Calculated properties

Hf₂InRbO₆ in P4/mmm, no. 123 | DFT (PBEsol) | electron band mass: 0.44 m₀
V₂TaGe₂ in P4/mbm, no. 127, +1% uniaxial strain parallel to [100] | DFT-LDA | atomic volume: 14.2 Å^3/atom